Simulation summary

Ag2HfWO6 (space group C2); PET-OMat-S (machine-learned potential) (remark: without LO-TO splitting); highest optical phonon frequency at Γ: 758 cm^-1
HgCdSTe (space group R3m), on the lattice of HgZnSTe; LDA; avg. NN distance r$_{NN}$: 2.491 Å; average distance from the Cd site to its first coordination shell: 2.413 Å
ordered BaHf0.5Zr0.5Te3 (space group P-3m1), pressurized to 2 GPa; PBE; cell length a: 7.672 Å; unit cell dimension c: 6.502 Å; density: 6.563 g/cm^3; avg. NN distance r$_{NN}$: 3.060 Å; minimum first-shell distance around Ba: 3.828 Å; d$_{max}$ from Ba to its first coordination shell: 3.866 Å
WRu2Al (space group Fm-3m), on the lattice of NbRu2Al; PBE; DOS within ~0.2 eV of E$_{F}$: 1.065 states/eV per atom; average electron speed at the Fermi level: 2.378 10⁵ m/s; polarization-averaged intraband plasma energy: 3.842 eV; direction-averaged ρλ: 9.526 10⁻¹⁶ Ω m²